According to r2SCAN, a single water molecule incorporated molecularly or as two hydroxyl groups in amorphous indium gallium zinc oxide (In:Ga:Zn = 1:1:4) (at a site beside a void where it rests at charge 0 as two hydroxyls, with O bonded to Zn at 1.97 Å, Zn at 1.98 Å, Zn at 2.00 Å, and O bonded to Zn at 1.88 Å, Zn at 2.10 Å, Ga at 2.14 Å) (remark: a learned potential made the glass; not checked against measurements, and a related check on crystals missed; one site in one model; includes a lasting rearrangement of the glass) has an energy as two hydroxyls less that as the whole molecule of -0.23 eV.
At the ωB97M-V/SMD//B3LYP-D4 with no outer waters level, [Si(C6H4O2)3]2− in water (octahedral, singlet, ligand bound by 6 phenolic O; ligand, in any protonation state: catecholate) shows an intrinsic atomic orbital charge on Si of 1.79 e and a mean intrinsic atomic orbital charge per catecholate ligand of -1.26 e.
At the PBEsol (partly with r2SCAN force constants) + T-matrix and Boltzmann transport level, Sb substituting for Al (Sb_Al) in w-AlN (neutral defect, directionally averaged) (remark: the same calculation in r2SCAN missed its lab check) shows a lattice thermal conductivity at 300 K (1e17 defects/cm³) of 310 W/(m K), a lattice thermal conductivity at 300 K (1e18 defects/cm³) of 291 W/(m K), a lattice thermal conductivity at 300 K (1e19 defects/cm³) of 219 W/(m K), a lattice thermal conductivity at 300 K (1e20 defects/cm³) of 92.3 W/(m K) and a lattice thermal conductivity at 300 K (1e21 defects/cm³) of 23.5 W/(m K).
At the RPBE level, regular Hf-O bond near the a-HfO2/a-SiO2 interface (2.1 Å into the amorphous HfO2 from interface 1, total charge 0, reaction: among the atoms of Hf-O + NH3, a step that breaks Hf-O, Hf-O, Hf-O, Hf-O, Hf-O, Hf-O, Hf-O and N-H and forms Hf-O, Hf-N, Hf-O and O-H) (remark: one path at one site in one model; a more direct path may be much lower; an end point may not be fully relaxed; more than one step, with one saddle converged; not checked against measurements) shows an energy of the transition state relative to the neutral site alone and NH3 in the gas of 3.24 eV.
At the DD-r2SCAN level, interstitial Pt (Pt_i) in beta-Si3N4 (total spin moment of 0 μB in the +2 charge state and 1 μB in the +1 charge state) (remark: the spin is unsure; a lower electronic state was found; such values missed their lab check) shows a vertical emission energy if radiative (electron capture at charge +2) of 4.56 eV, a vertical photoionization energy (electron release from charge +1) of 6.71 eV, a vertical emission energy if radiative (hole capture at charge +1) of 0.24 eV and a vertical photoionization energy (hole release from charge +2) of 2.39 eV.
At the r2SCAN on r2SCAN+rVV10 geometries level, intact adsorbed WOCl4 on bare RuAl(110) (coverage 1.00 per nm²) (remark: at best metastable, as a reacted form is lower) shows a work function with the adsorbate of 5.39 eV.
At the r2SCAN-D4//PBE0-D3(BJ) level, the gas-phase reaction SeH(NEtMe) → Se + HNEtMe (remark: not checked against measurements; the saddle lies below the separated products; the products need a change of spin) shows an activation enthalpy at 298 K (one step) of 126.5 kJ/mol.
At the HSE06 on r2SCAN geometries level, a Ga atom (bonded to 5 O at 1.86 to 2.14 Å) in a-InGaZnO (In:Ga:Zn = 4:2:3) (melt-quench model no. 3, without defects) (remark: such values missed their lab check; a learned potential made the glass) shows a quadrupole coupling C_Q of ⁷¹Ga of -18.9 MHz.
At the r2SCAN+rVV10 level, the reaction Hf-O + CH3OH → Hf-OCH3 + H-O of one molecule with one Hf-O bond in HfO2 glass (single typical site: bond length 2.2 Å, Hf under attack with 8 O neighbors, departing O with 3 Hf neighbors and angles to the bond of 103° and 144°) (remark: this method missed its lab check on reaction energies; a learned potential made the glass; other bonds change too; the search is unsure in glasses with a metal; the attacked bond doesn't fully break) shows a reaction energy (from the free gas and the empty glass, negative if favourable) of 3.13 eV.
At the RPBE//rev-vdW-DF2 level, the reaction Mo(N(CH3)2)(NH)* → Mo(N(CH3)2)* + NH* on Mo/N-terminated β-Mo2N(001) (remark: this method puts whole depositions too far uphill) shows a reaction energy (each species adsorbed separately) of 0.81 eV.
At the HISS level, an N vacancy near the interface of Si3N4 on polar Al0.25Ga0.75N surfaces (3.4 Å into the amorphous Si3N4 from interface 1, the metal face, (0001), of Al0.25Ga0.75N against Si3N4, total charge +2, reaction: H in the N vacancy → the vacancy + H on a nearby anion) (remark: one path at one site in one model; not checked against measurements) shows a forward barrier of 1.76 eV, a reverse barrier of 2.10 eV and a reaction energy (final less initial state) of -0.34 eV.
According to one-shot HSE06 on r2SCAN+rVV10 orbitals and geometries, a free-standing (001) film of 6 cation layers cut from polar orthorhombic (Pca21) ZrO2 (polar axis c, 1×2 cell, with 2 × (OH⁻ added on the positive face and H⁺ added on the negative face), doped with 1 Ge for Zr per 53 Å² cell, dopants in the middle layers) (remark: not checked against measurements; sensitive to the arrangement of H; the k-mesh can miss a band edge) has an ionisation energy (polarization's positive face) of 7.70 eV, an ionisation energy (polarization's negative face) of 5.92 eV, an electron affinity (polarization's positive face) of 3.15 eV, an electron affinity (polarization's negative face) of 1.38 eV and a computed band gap (counting any surface states) of 4.5 eV.
According to r2SCAN+rVV10, the removal of one surface atom as AlBr3(g) on (0001)-oriented α-phase Al2O3 (initially adsorbate-free) with 2 Br substituted per O removed, at 5.1 O removed per nm² (1.37 nm^2 surface supercell) (remark: not checked against measurements; a rebuilt layer, which a real surface needn't reach; an upper bound) has a removal energy (at the easiest site found, with any ligands taken from the surface) of 0.81 eV.
At the HSE06 level, a native Si interstitial (Si_i) in α-quartz SiO2 (P3221, #154) (energetically preferred configuration in each charge state) (remark: a doubtful state; not checked against measurements) shows a transition level above valence band (+4/+2) of 2.14 eV.
At the transition-state theory on rev-vdW-DF2//r2SCAN+rVV10 level, the reaction [S]* + Mo(C6H6)2 → [S]Mo(C6H6)* + C6H6 at a full inhibitor layer of butanethiol (bound by BuSH → C4H9* + S* + ½ H2; 2.7 per nm²) on bare W(110) (1.48 nm² cell, gas at 10 Pa) (remark: not checked against measurements; an unconfirmed saddle; with estimated vibrations) shows a log10 of the rate constant of the reaction from the adsorbed state in s⁻¹ (250 °C) of -8.8.
At the rev-vdW-DF2 level, BHF* on Pt(111) (remark: this method missed its lab check) shows a formation energy (against BH3(g), HF(g) and H2(g)) of -2.58 eV.
According to LAK on r2SCAN geometries, an O atom (bonded to 1 In, 2 Ga and 1 Zn; 2.86 Å from the defect) at an O vacancy holding one H (charge +1; as H on metal; the missing O was bonded to 3 In; nearest metals In at 2.1 Å, In at 2.1 Å, In at 2.2 Å, Zn at 2.9 Å and Ga at 3.4 Å) in InGaZnO4 (amorphous, quench rate = 3 K/ps) (remark: such values missed their lab check; a learned potential made the glass; the sign means little, as η is near 1) has a quadrupole coupling C_Q of ¹⁷O of 2.94 MHz.
At the PBEsol on HSE06 geometries level, Mn substituting for Zn (Mn_Zn) in wurtzite ZnO (charge +1, spin 2, about Cs symmetry, nucleus: O with 1 Mn at 1.94 Å and 3 Zn at 2.00 to 2.02 Å, 1.94 Å from the atom with the most spin) shows an isotropic ¹⁷O hyperfine coupling a of -9.90 MHz, an axial ¹⁷O hyperfine coupling b (A∥ = a + 2b) of 1.91 MHz, a quadrupole coupling eQVzz/h of ¹⁷O of -1.22 MHz and a net spin on the atom (in its Voronoi cell) of 0.094 electrons.
According to r2SCAN, one O atom captured by the Ta monovacancy in TaC (Fm-3m, #225) (O adjacent to 5 Ta, host C shifted off the regular sites, incl. vacancy formation, μ_O from O2(g), μ_Ta from pure Ta) (remark: not checked against measurements) has a solution energy (without zero-point energy) of 2.54 eV and a solution energy (with zero-point energy) of 2.55 eV.
At the PBEsol level, S substituting for Si at the coincidence interface of C54 TiSi2(001) with bcc Ta(110) (interface of 6:15 surface cells with one solute atom in each 1.18 nm², lattices rotated 10.7° relative to each other, Ta strain components 1.6% and 0.2%, shortest cell edge a and longest c) (remark: not checked against measurements; an idealized interface, with no sites tried inside the Ta) shows a segregation energy from a substitutional site in bulk TiSi2 (negative if bound) (most stable site) of -0.59 eV.
According to r2SCAN, a free-standing 0.2 nm thick (110) film of NiAl (Pm-3m) (1 atomic layer, 300 K, current along [001]) (remark: not checked against measurements) has a ballistic conductance per width of 2.19 G₀/nm, a ballistic conductance per cross-sectional area of 0.838 ×10¹⁵ S/m², a ratio to the bulk's ballistic conductance per area of 0.849 and a ratio to the bulk's conductivity (at the same constant relaxation time) of 0.445.
According to rev-vdW-DF2//r2SCAN+rVV10, hydroxyl-terminated monoclinic-phase ZrO2(-111) carrying 4.5 bridging OH groups per nm², after 3.0 OH groups per nm² were each replaced by one F (1.33 nm^2 surface supercell) has a shift of the vacuum level from the unmodified surface (against the potential deep in the slab) of 0.40 eV.
At the r2SCAN level, an N dangling bond (backed by three Ga) near the interface of Al2O3 on GaN(0001) (1.1 Å into the GaN from interface 2, the N face, (000-1), of GaN against Al2O3, total charge +1, reaction: among the atoms of N-H + H on an anion, a step that breaks N-H and O-H and forms N-H, Al-O and O-H) (remark: one path at one site in one model; the reactants have a lower arrangement; not checked against measurements) shows a reaction energy (final less initial state) of -0.92 eV.
According to detailed balance with unit sticking on rev-vdW-DF2, SiCl4/IrSi(011), Si-terminated, axes b < a < c (remark: this method missed its lab check on binding energies) has a log10 of the desorption rate constant in s⁻¹ (200 °C) of 11.6, a log10 of the desorption rate constant in s⁻¹ (300 °C) of 12.3 and a log10 of the desorption rate constant in s⁻¹ (400 °C) of 12.6.